First-principles data

## single Mo adatom on a single pseudomorphic layer of Ir on Cu(111)
transition-state theory on RPBE results
remark: not checked against measurements; the added element's arrangement is assumed; the prefactor is assumed, and may be tenfold off
hopping rate per path in the easiest direction at 25 °C: 14000 s⁻¹
hopping rate per path in the easiest direction at 100 °C: 950000 s⁻¹
hopping rate per path in the easiest direction at 250 °C: 1.3e+08 s⁻¹
hopping rate per path in the easiest direction at 400 °C: 2.1e+09 s⁻¹

## Hf monomer on Mo(110)
transition-state theory on PBEsol with r2SCAN+rVV10's prefactor results
remark: the same calculation in r2SCAN+rVV10 missed its lab check on barriers
hopping rate per path in the easiest direction at 25 °C: 1.2e+06 s⁻¹
hopping rate per path in the easiest direction at 100 °C: 1.9e+07 s⁻¹
hopping rate per path in the easiest direction at 250 °C: 4.5e+08 s⁻¹
hopping rate per path in the easiest direction at 400 °C: 2.6e+09 s⁻¹

## Ta monomer on W(110)
transition-state theory on r2SCAN+rVV10 results
remark: this method missed its lab check on barriers
hopping rate per path in the easiest direction at 25 °C: 0.40 s⁻¹
hopping rate per path in the easiest direction at 100 °C: 130 s⁻¹
hopping rate per path in the easiest direction at 250 °C: 99000 s⁻¹
hopping rate per path in the easiest direction at 400 °C: 3.9e+06 s⁻¹

## one Bi atom adsorbed on the Ta-terminated side of a clean θ-TaN(0001) slab
transition-state theory on r2SCAN+rVV10 with rev-vdW-DF2's prefactor results
remark: this method missed its lab check on barriers; the slab's magnetism may be an artefact
hopping rate per path in the easiest direction at 25 °C: 220000 s⁻¹
hopping rate per path in the easiest direction at 100 °C: 5.3e+06 s⁻¹
hopping rate per path in the easiest direction at 250 °C: 2e+08 s⁻¹
hopping rate per path in the easiest direction at 400 °C: 1.5e+09 s⁻¹

## a single Al adatom on Si(111), with one H on each top Si atom
transition-state theory on PBEsol with r2SCAN+rVV10's prefactor results
remark: the same calculation in r2SCAN+rVV10 missed its lab check on barriers; the adatom is only metastable, as it can react with the surface; only a scale, as the barrier is under 3 kT
hopping rate per path in the easiest direction at 250 °C: 1.1e+11 s⁻¹
hopping rate per path in the easiest direction at 400 °C: 2.2e+11 s⁻¹

## isolated Ir_ad on Ti(0001) (biaxial tension, ε = 3%)
transition-state theory on PBEsol results
remark: not checked against measurements
hopping rate per path in the easiest direction at 25 °C: 3.8e+06 s⁻¹
hopping rate per path in the easiest direction at 100 °C: 5.6e+07 s⁻¹
hopping rate per path in the easiest direction at 250 °C: 1.2e+09 s⁻¹
hopping rate per path in the easiest direction at 400 °C: 6.5e+09 s⁻¹

## lone Cu adatom on the Zr-alloyed Ru(0001) surface, with Zr in 25% of top-layer sites
transition-state theory on RPBE with r2SCAN+rVV10's prefactor results
remark: not checked against measurements; the added element's arrangement is assumed
hopping rate per path in the easiest direction at 25 °C: 1600 s⁻¹
hopping rate per path in the easiest direction at 100 °C: 130000 s⁻¹
hopping rate per path in the easiest direction at 250 °C: 1.8e+07 s⁻¹
hopping rate per path in the easiest direction at 400 °C: 2.8e+08 s⁻¹

## lone Mo adatom on the Ga-alloyed Ta(110) surface, with Ga in 25% of top-layer sites
transition-state theory on PBEsol with r2SCAN+rVV10's prefactor results
remark: not checked against measurements; the added element's arrangement is assumed
hopping rate per path in the easiest direction at 25 °C: 1.4e-11 s⁻¹
hopping rate per path in the easiest direction at 100 °C: 7.7e-07 s⁻¹
hopping rate per path in the easiest direction at 250 °C: 0.19 s⁻¹
hopping rate per path in the easiest direction at 400 °C: 190 s⁻¹